cadmium(II) oxide (CdO) (Fm$\bar{3}$m, no. 225), $\mathrm{Gd_{Cd}}$ defect, 1 out of 16 | HSE12s | net spin moment of the cell: 7.003 μB | largest spin moment on one atom: 6.900 μB